- K₂NbVS₄ (P-6m2): SevenNet-l3i5 (machine-learned potential) (remark: without LO-TO splitting) top zone-centre optical mode 373 cm^-1